Calculated properties

YAsS4 in P-1, #2 | r2SCAN+rVV10 | monolayer thickness between outermost atomic centers: 5.33 angstrom | interlayer spacing in the crystal: 6.80 angstrom | nearest atom-pair distance across the interlayer gap: 3.54 angstrom
nickel sulfide NiS2 in P2_1/c, #14 | r2SCAN+rVV10 | monolayer thickness between outermost atomic centers: 1.17 angstrom | interlayer spacing in the crystal: 3.55 angstrom | nearest atom-pair distance across the interlayer gap: 3.07 angstrom